Calculated properties

crystal	case	method	remark	transition-state energy relative to the gas-phase reactant [eV]
dissociation of adsorbed HCOOH into adsorbed COOH and H on CH$_2$CHCH$_2$-precovered Ru(0001) (2.9 CH$_2$CHCH$_2$ per nm²)	1.02 nm² cell	r2SCAN+rVV10//rev-vdW-DF2	the same calculation in rev-vdW-DF2 missed its lab check on clean surfaces' barriers; any barrier to entering the layer is left out	-0.88
reaction chd* → cyclo[CH2CHCHCHCHCH]* + H* on Mo(110) precovered with 2.3 (EtCp) per nm²	1.75 nm² cell, chd: 1,3-cyclohexadiene	rev-vdW-DF2	this method missed its lab check on clean surfaces' barriers; any barrier to entering the layer is left out	-0.95